Simulation summary

## Na3Ag(NO3)4 [R32]
DFT (r2SCAN) results
electron mass (in the ab plane): 1.5 m_e
electron mass (along c): 5.2 m_e

## CeNi4PdH7 [F-43m]
DFT (r2SCAN) results
wavelength (dip in reflectance): 420 nm
reflectance (dip in reflectance): 33 %